First-principles data

[LDA] tetragonal Mg2TiZr2 (I4/mmm, #139), (110) surface plane, d_slab = 6.4 Å (remark: doubtful: it includes the strain energy of another functional's geometry): surface energy = 1.55 J/m2